Simulation summary

Formula & Space group & Theory & Formation enthalpy [eV/atom] & measured \\
\hline
ferruccite (NaBF4) & Cmcm & GGA-PBEsol & -2.97 & formation enthalpy = -1844.7 kJ/mol, or -3.1865 eV/atom (298 K) \\